[r2SCAN+rVV10] perovskite SrZrO3 with 1 Al for Zr and 1 F for O in 8 formula units, lowest arrangement found, stress-free, space group P1 (remark: not checked against measurements): maximum displacement d_max of O from its ideal site = 0.52 Å, maximum displacement d_max of F from its ideal site = 0.27 Å